Compound  Symmetry  Method  Remark  Result
hexagonal Ti$_4$InO$_3$  P6$_3$/mmc  GGA-PBEsol  -  electronic density of states near the Fermi level (within about 0.4 eV) 0.601 states/eV per atom; G$_H$ 84.39 GPa; Young's modulus (Voigt–Reuss–Hill average) 219.6 GPa; elastic tensor component C$_{11}$ 268.7 GPa; elastic tensor component C$_{12}$ 123.2 GPa; elastic tensor component C$_{13}$ 150.2 GPa
tetragonal ordered Ba$_{2.5}$Sr$_{0.5}$LaIn$_4$  I4/mmm  r²SCAN+SOC  -  electronic density of states near the Fermi level (within about 0.4 eV) 0.633 states/eV per atom
orthorhombic ordered Ir$_2$Si$_{0.5}$Ge$_{0.5}$  Pmn2$_1$  HSE  -  electronic density of states near the Fermi level (within about 0.4 eV) 0.345 states/eV per atom
rhombohedral Ag$_9$Al$_5$In  R3  HSE  doubtful  electronic density of states near the Fermi level (within about 0.4 eV) 0.229 states/eV per atom
trigonal Pt$_3$Pd$_4$Ge$_4$  P3m1  AM05  -  electronic density of states near the Fermi level (within about 0.4 eV) 0.299 states/eV per atom
ScAuSn  Pnma  WC  -  electronic density of states near the Fermi level (within about 0.4 eV) 0.590 states/eV per atom
orthorhombic silver aluminum telluride  Amm2  r²SCAN+D4  -  electronic density of states near the Fermi level (within about 0.4 eV) 0.147 states/eV per atom
monoclinic ordered Ti$_2$GaSn$_{2.5}$Ge$_{0.5}$  Cm  r²SCAN  -  electronic density of states near the Fermi level (within about 0.4 eV) 0.410 states/eV per atom